DFT results

Q: What does rSCAN give for Hf$_2$Zr$_2$NbC$_3$N$_2$ in Imm2 (remark: doubtful: it includes the strain energy of another functional's geometry)?
A: The mixing enthalpy with respect to Imm2 Hf$_4$NbC$_3$N$_2$ and Imm2 Zr$_4$NbC$_3$N$_2$ is 1.619 meV atom⁻¹.